Calculated properties

* Sc4C3 [I-43d], negative charge carriers (e⁻): r2SCAN + spin-orbit coupling (remark: The undoped crystal's own electrons and holes change the coefficient by 10 μV/K or more up to 10¹⁸ per cm³ at 600 K and up to 10¹⁹ at 900 K, and the second set's often at heavier doping and lower temperature too. Those values, of which some even have their sign reversed, hang on the gap, and on giving electrons and holes the same relaxation time. r2SCAN usually makes a gap too narrow. HSE06 gives these bands a gap of 1.01 eV) Seebeck coefficient at 600 K and a carrier concentration of 1e+18 cm⁻³ -478 uV/K, Seebeck coefficient at 600 K and a carrier concentration of 1e+19 cm⁻³ -430 uV/K, Seebeck coefficient at 600 K and a carrier concentration of 1e+20 cm⁻³ -249 uV/K, Seebeck coefficient at 600 K and a carrier concentration of 1e+21 cm⁻³ -131 uV/K
* monoclinic Ba2TiO4, positive charge carriers (holes): HSE06 + spin-orbit coupling Seebeck coefficient at 600 K and a carrier concentration of 1e+18 cm⁻³ 722 uV/K, Seebeck coefficient at 600 K and a carrier concentration of 1e+19 cm⁻³ 523 uV/K, Seebeck coefficient at 600 K and a carrier concentration of 1e+20 cm⁻³ 326 uV/K, Seebeck coefficient at 600 K and a carrier concentration of 1e+21 cm⁻³ 141 uV/K